Calculated properties

## silicon (111) with a full monolayer of OH, one on each top-layer atom, etch step (*Si)3Si(OH) + HBr(g) → (*Si)3SiBr + H2O(g) (HBr replacing OH), A_cell = 1.15 nm²
r2SCAN+rVV10 results
remark: the saddle covers only a later part of the step
zero-point correction to the activation barrier (from the start of the path): 0.05 eV
zero-point energy difference, transition state minus isolated reactants: 0.16 eV

## α-quartz SiO2(0001) slab terminated with 9.7 fluorine atoms per nm², etch step (*O)SiF3 + CF2(g) → SiF3-CF2-*O (CF2 inserting into the Si-O back bond; once the site has reacted with 1 HF), A_cell = 1.44 nm²
r2SCAN+rVV10 results
ZPE correction to the activation energy from the adsorbed state: 0.05 eV
zero-point energy difference, transition state minus isolated reactants: 0.07 eV
ZPE correction to the reactant adsorption energy: 0.03 eV
ZPE(product) − ZPE(separated reactants): 0.11 eV

## uncovered monoclinic HfO2(-111), reaction SiMe2(NMe2)2 → SiMe2(NMe2)* + NMe2* (dissociative adsorption), in-plane supercell area 1.31 nm²
r2SCAN+rVV10 results
remark: the saddle may be that of another motion
zero-point energy correction to the activation energy from the adsorbed state: -0.02 eV
zero-point vibrational contribution to the energy of the activated complex, relative to the separated reactants: -0.02 eV

## Si0.5Ge0.5(100)-(2×1):H (one H per dimer atom), etch step (*Si)Si(OH)3 + H2O(g) + H2O(g) → *SiH + H2O(g) + Si(OH)4(g) (H2O breaking the last Si-Si back bond, with a second H2O as the proton's relay; once the site has reacted with 2 H2O), site: Si, initial bonds (Å): O 1.63, O 1.64, O 1.65, Si 2.36, bond broken: 2.36 Å, cell area: 1.22 nm²
r2SCAN+rVV10 results
remark: one random arrangement of the alloy
ZPE correction to the activation energy from the adsorbed state: -0.08 eV
zero-point energy difference, transition state minus isolated reactants: 0.13 eV
ΔZPE for co-adsorption of both molecules prior to reaction: 0.21 eV

## otherwise H-terminated 4H-SiC(0001), reaction N2(g) → N2* (addition to dangling bonds; one N atom bonds to each site) at two neighbouring top atoms (bare Si and bare Si), in-plane supercell area 0.98 nm²
r2SCAN+rVV10 results
remark: its electronic state is in doubt
zero-point energy correction to the activation energy from the adsorbed state: -0.02 eV
zero-point vibrational contribution to the energy of the activated complex, relative to the separated reactants: 0.02 eV
zero-point energy correction to the adsorption energy before reaction: 0.01 eV
ZPE contribution to the overall reaction energy, from the separated reactants to the product: 0.08 eV

## clean (10-10)-oriented slab of wurtzite ZnO, ligand transfer O* + COF2 → O-COF* + F*, which hands F to a top Zn atom (originally bonded to 3 O), 1.34 nm² slab cell
r2SCAN+rVV10 results
zero-point correction to the activation barrier from the adsorbed state: -0.02 eV
zero-point contribution to the energy of the transition state above the separated reactants: 0.02 eV
zero-point correction to the adsorption energy before reaction: 0.04 eV
ZPE(product) − ZPE(separated reactants): 0.03 eV

## amorphous Si3N4 with 4.3 F and 4.3 NH per nm², etch step (*N)2SiF2 + H2O(g) → (*N)SiF2(OH) + *NH (H2O breaking the Si-N back bond; once the site has reacted with 1 HF), at a site where one Si atom starts bonded to F at 1.58, F at 1.58, N at 1.73, N at 1.74 Å, 1.16 nm² cell
r2SCAN+rVV10 results
remark: one patch of a glass that a learned potential made; one site of one small amorphous model; the surface is metastable, as it has a lower form
zero-point correction to the activation barrier from the adsorbed state: -0.08 eV
zero-point contribution to the energy of the transition state above the separated reactants: -0.01 eV
zero-point correction to the adsorption energy before reaction: 0.07 eV

## Cl-covered Ge(001)-2×1, reaction H(g) + Cl* → HCl(g) (abstraction by a radical) at a surface Ge atom, 2.56 nm² cell
r2SCAN+rVV10 results
zero-point energy correction to the activation energy from the adsorbed state: -0.01 eV
zero-point vibrational contribution to the energy of the activated complex, relative to the separated reactants: 0.02 eV
zero-point energy correction to the adsorption energy before reaction: 0.03 eV
zero-point correction to ΔE_rxn, from the separated reactants to the separated products: 0.15 eV